First-principles data

[G0W0@ωB97X-D3(BJ)//ωB97X-D3(BJ)] gaseous Zr(MeCp)2Me(OMe), name: methoxo(methyl)bis(methylcyclopentadienyl)zirconium (remark: not checked against measurements): EB of occupied level 1 (numbered from the HOMO, degenerate levels grouped) = 7.9 eV, EB of occupied level 2 (numbered from the HOMO, degenerate levels grouped) = 8.5 eV, EB of occupied level 3 (numbered from the HOMO, degenerate levels grouped) = 8.8 eV, EB of occupied level 4 (numbered from the HOMO, degenerate levels grouped) = 9.1 eV, EB of occupied level 5 (numbered from the HOMO, degenerate levels grouped) = 10.1 eV, EB of occupied level 6 (numbered from the HOMO, degenerate levels grouped) = 10.3 eV
[G0W0@ωB97X-D3(BJ)//ωB97X-D3(BJ)] gaseous AsCl2(NCO), name: dichloro(isocyanato)arsine: EB of occupied level 1 (numbered from the HOMO, degenerate levels grouped) = 11.2 eV, EB of occupied level 2 (numbered from the HOMO, degenerate levels grouped) = 11.5 eV, EB of occupied level 3 (numbered from the HOMO, degenerate levels grouped) = 11.8 eV, EB of occupied level 4 (numbered from the HOMO, degenerate levels grouped) = 11.9 eV, EB of occupied level 5 (numbered from the HOMO, degenerate levels grouped) = 12.5 eV, EB of occupied level 6 (numbered from the HOMO, degenerate levels grouped) = 13.0 eV
[G0W0@ωB97X-D3(BJ)//ωB97X-D3(BJ)] gaseous AlMe2(OPh), name: dimethyl(phenoxo)aluminium: EB of occupied level 1 (numbered from the HOMO, degenerate levels grouped) = 8.3 eV
[G0W0@ωB97X-D3(BJ)//ωB97X-D3(BJ)] gaseous NbF3, name: niobium trifluoride (remark: not checked against measurements; a ground state's spin is unsure): EB of occupied level 1 (numbered from the HOMO, degenerate levels grouped) = 8.6 eV, EB of occupied level 2 (numbered from the HOMO, degenerate levels grouped) = 9.1 eV, EB of occupied level 3 (numbered from the HOMO, degenerate levels grouped) = 14.8 eV, EB of occupied level 4 (numbered from the HOMO, degenerate levels grouped) = 15.2 eV, EB of occupied level 5 (numbered from the HOMO, degenerate levels grouped) = 15.3 eV, EB of occupied level 6 (numbered from the HOMO, degenerate levels grouped) = 15.6 eV
[G0W0@ωB97X-D3(BJ)//ωB97X-D3(BJ)] gaseous Zr(SH), name: (sulfanyl)zirconium (remark: not checked against measurements; a ground state's spin is unsure): EB of occupied level 1 (numbered from the HOMO, degenerate levels grouped) = 6.6 eV, EB of occupied level 2 (numbered from the HOMO, degenerate levels grouped) = 6.8 eV, EB of occupied level 3 (numbered from the HOMO, degenerate levels grouped) = 6.8 eV, EB of occupied level 4 (numbered from the HOMO, degenerate levels grouped) = 9.3 eV, EB of occupied level 5 (numbered from the HOMO, degenerate levels grouped) = 10.0 eV, EB of occupied level 6 (numbered from the HOMO, degenerate levels grouped) = 13.2 eV
[G0W0@ωB97X-D3(BJ)//ωB97X-D3(BJ)] gaseous AsOCl, name: chlorooxoarsenic: EB of occupied level 1 (numbered from the HOMO, degenerate levels grouped) = 11.1 eV, EB of occupied level 2 (numbered from the HOMO, degenerate levels grouped) = 11.9 eV, EB of occupied level 3 (numbered from the HOMO, degenerate levels grouped) = 13.4 eV, EB of occupied level 4 (numbered from the HOMO, degenerate levels grouped) = 13.6 eV, EB of occupied level 5 (numbered from the HOMO, degenerate levels grouped) = 14.4 eV, EB of occupied level 6 (numbered from the HOMO, degenerate levels grouped) = 19.0 eV
[G0W0@ωB97X-D3(BJ)//ωB97X-D3(BJ)] gaseous Si(OMe)3(OiPr), name: isopropoxytrimethoxysilane: EB of occupied level 1 (numbered from the HOMO, degenerate levels grouped) = 10.6 eV, EB of occupied level 2 (numbered from the HOMO, degenerate levels grouped) = 10.9 eV, EB of occupied level 3 (numbered from the HOMO, degenerate levels grouped) = 11.3 eV, EB of occupied level 4 (numbered from the HOMO, degenerate levels grouped) = 11.6 eV, EB of occupied level 5 (numbered from the HOMO, degenerate levels grouped) = 12.0 eV, EB of occupied level 6 (numbered from the HOMO, degenerate levels grouped) = 12.3 eV
[G0W0@ωB97X-D3(BJ)//ωB97X-D3(BJ)] gaseous Hf(SiH3)(OMe)3, name: trimethoxo(silyl)hafnium (remark: not checked against measurements): EB of occupied level 1 (numbered from the HOMO, degenerate levels grouped) = 8.7 eV, EB of occupied level 2 (numbered from the HOMO, degenerate levels grouped) = 10.5 eV, EB of occupied level 3 (numbered from the HOMO, degenerate levels grouped) = 10.9 eV, EB of occupied level 4 (numbered from the HOMO, degenerate levels grouped) = 11.5 eV, EB of occupied level 5 (numbered from the HOMO, degenerate levels grouped) = 15.4 eV, EB of occupied level 6 (numbered from the HOMO, degenerate levels grouped) = 15.6 eV
[G0W0@ωB97X-D3(BJ)//ωB97X-D3(BJ)] gaseous BCl2(NiPr2), name: dichloro(diisopropylamino)borane: EB of occupied level 1 (numbered from the HOMO, degenerate levels grouped) = 9.5 eV, EB of occupied level 2 (numbered from the HOMO, degenerate levels grouped) = 10.9 eV, EB of occupied level 3 (numbered from the HOMO, degenerate levels grouped) = 11.5 eV, EB of occupied level 4 (numbered from the HOMO, degenerate levels grouped) = 11.6 eV, EB of occupied level 5 (numbered from the HOMO, degenerate levels grouped) = 12.3 eV, EB of occupied level 6 (numbered from the HOMO, degenerate levels grouped) = 12.5 eV
[G0W0@ωB97X-D3(BJ)//ωB97X-D3(BJ)] gaseous Al(dmae), name: (2-dimethylaminoethoxo)aluminium: EB of occupied level 1 (numbered from the HOMO, degenerate levels grouped) = 7.3 eV
[G0W0@ωB97X-D3(BJ)//ωB97X-D3(BJ)] gaseous CF2Br2, name: dibromodifluoromethane: EB of occupied level 1 (numbered from the HOMO, degenerate levels grouped) = 11.1 eV, EB of occupied level 2 (numbered from the HOMO, degenerate levels grouped) = 11.5 eV, EB of occupied level 3 (numbered from the HOMO, degenerate levels grouped) = 12.0 eV, EB of occupied level 4 (numbered from the HOMO, degenerate levels grouped) = 12.3 eV, EB of occupied level 5 (numbered from the HOMO, degenerate levels grouped) = 13.2 eV, EB of occupied level 6 (numbered from the HOMO, degenerate levels grouped) = 15.6 eV
[G0W0@ωB97X-D3(BJ)//ωB97X-D3(BJ)] gaseous SeEtF, name: ethylfluoroselenium: EB of occupied level 1 (numbered from the HOMO, degenerate levels grouped) = 9.0 eV, EB of occupied level 2 (numbered from the HOMO, degenerate levels grouped) = 11.6 eV, EB of occupied level 3 (numbered from the HOMO, degenerate levels grouped) = 13.4 eV, EB of occupied level 4 (numbered from the HOMO, degenerate levels grouped) = 13.9 eV, EB of occupied level 5 (numbered from the HOMO, degenerate levels grouped) = 14.5 eV, EB of occupied level 6 (numbered from the HOMO, degenerate levels grouped) = 15.0 eV
[G0W0@ωB97X-D3(BJ)//ωB97X-D3(BJ)] gaseous RuH(CO), name: carbonylhydridoruthenium (remark: not checked against measurements): EB of occupied level 1 (numbered from the HOMO, degenerate levels grouped) = 7.9 eV, EB of occupied level 2 (numbered from the HOMO, degenerate levels grouped) = 8.4 eV, EB of occupied level 3 (numbered from the HOMO, degenerate levels grouped) = 8.4 eV, EB of occupied level 4 (numbered from the HOMO, degenerate levels grouped) = 8.7 eV, EB of occupied level 5 (numbered from the HOMO, degenerate levels grouped) = 9.1 eV, EB of occupied level 6 (numbered from the HOMO, degenerate levels grouped) = 11.1 eV
[G0W0@ωB97X-D3(BJ)//ωB97X-D3(BJ)] gaseous SnMe3(OPh), name: trimethyl(phenoxo)tin: EB of occupied level 1 (numbered from the HOMO, degenerate levels grouped) = 7.9 eV
[G0W0@ωB97X-D3(BJ)//ωB97X-D3(BJ)] gaseous NCl2, name: nitrogen dichloride (remark: not checked against measurements): EB of occupied level 1 (numbered from the HOMO, degenerate levels grouped) = 10.5 eV, EB of occupied level 2 (numbered from the HOMO, degenerate levels grouped) = 11.4 eV, EB of occupied level 3 (numbered from the HOMO, degenerate levels grouped) = 11.8 eV, EB of occupied level 4 (numbered from the HOMO, degenerate levels grouped) = 12.3 eV, EB of occupied level 5 (numbered from the HOMO, degenerate levels grouped) = 13.1 eV, EB of occupied level 6 (numbered from the HOMO, degenerate levels grouped) = 14.4 eV
[G0W0@ωB97X-D3(BJ)//ωB97X-D3(BJ)] gaseous BiCl3, name: bismuth trichloride: EB of occupied level 1 (numbered from the HOMO, degenerate levels grouped) = 11.0 eV
[G0W0@ωB97X-D3(BJ)//ωB97X-D3(BJ)] gaseous IrS, name: iridium monosulfide (remark: not checked against measurements): EB of occupied level 1 (numbered from the HOMO, degenerate levels grouped) = 8.5 eV, EB of occupied level 2 (numbered from the HOMO, degenerate levels grouped) = 9.0 eV, EB of occupied level 3 (numbered from the HOMO, degenerate levels grouped) = 9.2 eV, EB of occupied level 4 (numbered from the HOMO, degenerate levels grouped) = 9.5 eV, EB of occupied level 5 (numbered from the HOMO, degenerate levels grouped) = 10.2 eV, EB of occupied level 6 (numbered from the HOMO, degenerate levels grouped) = 10.6 eV
[G0W0@ωB97X-D3(BJ)//ωB97X-D3(BJ)] gaseous Si(NMe2)(OMe)3, name: (dimethylamino)trimethoxysilane: EB of occupied level 1 (numbered from the HOMO, degenerate levels grouped) = 8.8 eV, EB of occupied level 2 (numbered from the HOMO, degenerate levels grouped) = 10.8 eV, EB of occupied level 3 (numbered from the HOMO, degenerate levels grouped) = 11.2 eV, EB of occupied level 4 (numbered from the HOMO, degenerate levels grouped) = 11.5 eV, EB of occupied level 5 (numbered from the HOMO, degenerate levels grouped) = 11.8 eV, EB of occupied level 6 (numbered from the HOMO, degenerate levels grouped) = 12.1 eV
[G0W0@ωB97X-D3(BJ)//ωB97X-D3(BJ)] gaseous ReI, name: rhenium monoiodide (remark: not checked against measurements; a ground state's spin is unsure): EB of occupied level 1 (numbered from the HOMO, degenerate levels grouped) = 7.6 eV, EB of occupied level 2 (numbered from the HOMO, degenerate levels grouped) = 9.2 eV, EB of occupied level 3 (numbered from the HOMO, degenerate levels grouped) = 9.6 eV, EB of occupied level 4 (numbered from the HOMO, degenerate levels grouped) = 10.8 eV, EB of occupied level 5 (numbered from the HOMO, degenerate levels grouped) = 10.8 eV, EB of occupied level 6 (numbered from the HOMO, degenerate levels grouped) = 11.4 eV
[G0W0@ωB97X-D3(BJ)//ωB97X-D3(BJ)] gaseous AlMe(NH3), name: ammine(methyl)aluminium: EB of occupied level 1 (numbered from the HOMO, degenerate levels grouped) = 6.6 eV
[G0W0@ωB97X-D3(BJ)//ωB97X-D3(BJ)] gaseous AlH(SMe), name: hydrido(methanethiolato)aluminium (remark: not checked against measurements): EB of occupied level 1 (numbered from the HOMO, degenerate levels grouped) = 8.0 eV, EB of occupied level 2 (numbered from the HOMO, degenerate levels grouped) = 9.5 eV, EB of occupied level 3 (numbered from the HOMO, degenerate levels grouped) = 10.4 eV, EB of occupied level 4 (numbered from the HOMO, degenerate levels grouped) = 10.9 eV, EB of occupied level 5 (numbered from the HOMO, degenerate levels grouped) = 12.1 eV, EB of occupied level 6 (numbered from the HOMO, degenerate levels grouped) = 12.4 eV
[G0W0@ωB97X-D3(BJ)//ωB97X-D3(BJ)] gaseous NiCl2(py), name: dichloro(pyridine)nickel (remark: not checked against measurements): EB of occupied level 1 (numbered from the HOMO, degenerate levels grouped) = 10.0 eV, EB of occupied level 2 (numbered from the HOMO, degenerate levels grouped) = 10.3 eV, EB of occupied level 3 (numbered from the HOMO, degenerate levels grouped) = 10.4 eV, EB of occupied level 4 (numbered from the HOMO, degenerate levels grouped) = 10.6 eV, EB of occupied level 5 (numbered from the HOMO, degenerate levels grouped) = 10.7 eV, EB of occupied level 6 (numbered from the HOMO, degenerate levels grouped) = 10.7 eV
[G0W0@ωB97X-D3(BJ)//ωB97X-D3(BJ)] gaseous Ge(OMe)3, name: trimethoxogermanium (remark: not checked against measurements): EB of occupied level 1 (numbered from the HOMO, degenerate levels grouped) = 8.6 eV, EB of occupied level 2 (numbered from the HOMO, degenerate levels grouped) = 10.5 eV, EB of occupied level 3 (numbered from the HOMO, degenerate levels grouped) = 10.7 eV, EB of occupied level 4 (numbered from the HOMO, degenerate levels grouped) = 11.2 eV, EB of occupied level 5 (numbered from the HOMO, degenerate levels grouped) = 11.4 eV, EB of occupied level 6 (numbered from the HOMO, degenerate levels grouped) = 11.6 eV
[G0W0@ωB97X-D3(BJ)//ωB97X-D3(BJ)] gaseous TiCl4(thf), name: tetrachloro(tetrahydrofuran)titanium (remark: not checked against measurements): EB of occupied level 1 (numbered from the HOMO, degenerate levels grouped) = 10.8 eV, EB of occupied level 2 (numbered from the HOMO, degenerate levels grouped) = 11.1 eV, EB of occupied level 3 (numbered from the HOMO, degenerate levels grouped) = 11.4 eV, EB of occupied level 4 (numbered from the HOMO, degenerate levels grouped) = 11.4 eV, EB of occupied level 5 (numbered from the HOMO, degenerate levels grouped) = 12.1 eV, EB of occupied level 6 (numbered from the HOMO, degenerate levels grouped) = 12.5 eV
[G0W0@ωB97X-D3(BJ)//ωB97X-D3(BJ)] gaseous SnMe3(OiPr), name: isopropoxotrimethyltin: EB of occupied level 1 (numbered from the HOMO, degenerate levels grouped) = 9.3 eV
[G0W0@ωB97X-D3(BJ)//ωB97X-D3(BJ)] gaseous Al(EtCp), name: (ethylcyclopentadienyl)aluminium: EB of occupied level 1 (numbered from the HOMO, degenerate levels grouped) = 7.9 eV
[G0W0@ωB97X-D3(BJ)//ωB97X-D3(BJ)] gaseous OsOF3, name: trifluorooxoosmium (remark: not checked against measurements): EB of occupied level 1 (numbered from the HOMO, degenerate levels grouped) = 11.2 eV, EB of occupied level 2 (numbered from the HOMO, degenerate levels grouped) = 11.6 eV, EB of occupied level 3 (numbered from the HOMO, degenerate levels grouped) = 11.6 eV, EB of occupied level 4 (numbered from the HOMO, degenerate levels grouped) = 14.5 eV, EB of occupied level 5 (numbered from the HOMO, degenerate levels grouped) = 15.1 eV, EB of occupied level 6 (numbered from the HOMO, degenerate levels grouped) = 15.5 eV
[G0W0@ωB97X-D3(BJ)//ωB97X-D3(BJ)] gaseous HfI(NMe2)2, name: bis(dimethylamido)iodohafnium (remark: not checked against measurements): EB of occupied level 1 (numbered from the HOMO, degenerate levels grouped) = 6.2 eV, EB of occupied level 2 (numbered from the HOMO, degenerate levels grouped) = 8.6 eV, EB of occupied level 3 (numbered from the HOMO, degenerate levels grouped) = 8.9 eV, EB of occupied level 4 (numbered from the HOMO, degenerate levels grouped) = 9.4 eV, EB of occupied level 5 (numbered from the HOMO, degenerate levels grouped) = 9.5 eV, EB of occupied level 6 (numbered from the HOMO, degenerate levels grouped) = 10.4 eV
[G0W0@ωB97X-D3(BJ)//ωB97X-D3(BJ)] gaseous Zn(OMe)2, name: dimethoxozinc: EB of occupied level 1 (numbered from the HOMO, degenerate levels grouped) = 10.2 eV
[G0W0@ωB97X-D3(BJ)//ωB97X-D3(BJ)] gaseous GaMe2(StBu), name: (tert-butanethiolato)dimethylgallium: EB of occupied level 1 (numbered from the HOMO, degenerate levels grouped) = 8.8 eV
[G0W0@ωB97X-D3(BJ)//ωB97X-D3(BJ)] gaseous TaI5, name: tantalum pentaiodide (remark: not checked against measurements): EB of occupied level 1 (numbered from the HOMO, degenerate levels grouped) = 8.9 eV, EB of occupied level 2 (numbered from the HOMO, degenerate levels grouped) = 9.4 eV, EB of occupied level 3 (numbered from the HOMO, degenerate levels grouped) = 9.9 eV, EB of occupied level 4 (numbered from the HOMO, degenerate levels grouped) = 11.0 eV, EB of occupied level 5 (numbered from the HOMO, degenerate levels grouped) = 11.2 eV, EB of occupied level 6 (numbered from the HOMO, degenerate levels grouped) = 11.7 eV
[G0W0@ωB97X-D3(BJ)//ωB97X-D3(BJ)] gaseous Ru(C4H6)(CO)2, name: (butadiene)dicarbonylruthenium (remark: not checked against measurements): EB of occupied level 1 (numbered from the HOMO, degenerate levels grouped) = 8.2 eV, EB of occupied level 2 (numbered from the HOMO, degenerate levels grouped) = 8.6 eV, EB of occupied level 3 (numbered from the HOMO, degenerate levels grouped) = 8.8 eV, EB of occupied level 4 (numbered from the HOMO, degenerate levels grouped) = 9.1 eV, EB of occupied level 5 (numbered from the HOMO, degenerate levels grouped) = 10.3 eV, EB of occupied level 6 (numbered from the HOMO, degenerate levels grouped) = 11.8 eV